Q: What does LDA give for rock-salt calcium oxide(001) [Fm-3m] (19.4 Å slab)?
A: The surface energy is 0.89 J/m².
When CaO (Fm-3m) is measured, the mean surface energy is 1.31 J/m² (heat of solution).

Task: estimate the RPBE result for the (001) surface of GeSiO4 [C2] (6.3 Å film) (remark: doubtful: it includes the strain energy of another functional's geometry).
Answer: surface energy 1.06 J/m²

Q: What does PBEsol give for HfTa2C3(10-10) [P-3m1] (8.3 Å slab)?
A: The surface energy is 4.05 J/m².

Q: What does PBEsol give for CrRuCuIn(110) [P4mm] (9.1 Å slab) (remark: not the ground state; doubtful: the cells may differ in a second way, such as a distortion that only some of them made, so their differences needn't come from the stated change)?
A: The surface energy is 1.01 J/m².

Task: estimate the PBE result for ordered ZnSe0.5Te0.5(100) [Pmn21] (8.3 Å slab) (remark: doubtful: it includes the strain energy of another functional's geometry).
Answer: surface energy 0.18 J/m²

Task: estimate the PBE+D3 result for ordered Mg0.5Zn0.5O(11-20) [P3m1] (9.8 Å slab) (remark: doubtful: it includes the strain energy of another functional's geometry).
Answer: surface energy 1.45 J/m²

Task: estimate the PBE result for RhPtAl2(110) [P4/mmm] (11.0 Å slab).
Answer: surface energy 1.17 J/m²

Task: estimate the LDA result for AlBN2(11-20) [P3m1] (8.6 Å slab) (remark: doubtful: it includes the strain energy of another functional's geometry).
Answer: surface energy 1.19 J/m²

Task: estimate the PBE result for the (001) surface of CrB-type SrSi [Cmcm] (12.2 Å film).
Answer: surface energy 0.58 J/m²

Q: What does PBE give for CoMnAs2(100) [Pmn21] (5.2 Å slab)?
A: The surface energy is 1.14 J/m².

Q: What does PET-MAD-S 1.6 (machine-learned potential) give for monoclinic copper(II) fluoride(001) (7.0 Å slab)?
A: The surface energy is 0.84 J/m².

Task: estimate the r2SCAN result for the (110) surface of zinc-blende GaP [F-43m] (3.8 Å film) (remark: doubtful: it includes the strain energy of another functional's geometry).
Answer: surface energy 0.71 J/m²
Experimentally, the (110) surface of GaP (F-43m) has a surface energy of 1.9 J/m² (zinc-blende, (110) face).

Task: estimate the PET-MAD-S 1.6 (machine-learned potential) result for the (100) surface of HfO2 [Pca21] (10.4 Å film).
Answer: surface energy 1.52 J/m²

Q: What does PW91 give for body-centered cubic tantalum(110) (11.7 Å slab) (remark: doubtful: it includes the strain energy of another functional's geometry)?
A: The surface energy is 2.30 J/m².
In experiments on Ta (Im-3m), the mean surface energy is 2.5 J/m² (solid-vapor, at the melting point).

Q: What does PBEsol give for the (010) surface of Pd2SiGe [Pmc21] (18.5 Å film)?
A: The surface energy is 1.76 J/m².

Task: estimate the PBE result for ordered NiGe0.5Si0.5(110) [Pmm2] (9.1 Å slab).
Answer: surface energy 0.74 J/m²

Q: What does PBE give for rock-salt titanium nitride(001) (10.6 Å slab)?
A: The surface energy is 1.26 J/m².

Task: estimate the r2SCAN result for the (100) face of WAs2 (tungsten diarsenide) [C2/m] (4.0 Å slab) (remark: doubtful: it includes the strain energy of another functional's geometry).
Answer: surface energy 1.25 J/m²

Q: What does PBE give for WC-type niobium nitride(11-20) (7.4 Å slab)?
A: The surface energy is 2.84 J/m².

Task: estimate the PET-MAD-S 1.6 (machine-learned potential) result for the (11-20) surface of MgSiN2 [R-3m] (8.5 Å film).
Answer: surface energy 2.18 J/m²

Q: What does SevenNet-l3i5 (machine-learned potential) give for cubic V4GaS8(001) (4.9 Å slab)?
A: The surface energy is 0.27 J/m².

Task: estimate the revPBE result for NiSiAs(110) [F-43m] (3.9 Å slab) (remark: doubtful: it includes the strain energy of another functional's geometry).
Answer: surface energy 0.60 J/m²

Task: estimate the PBE result for the (110) face of AlSb (aluminum antimonide) [F-43m] (10.9 Å slab) (remark: doubtful: it includes the strain energy of another functional's geometry).
Answer: surface energy 0.55 J/m²

Q: What does PBEsol give for ordered WGe0.5Si0.5(11-20) [P-6m2] (7.8 Å slab)?
A: The surface energy is 2.52 J/m².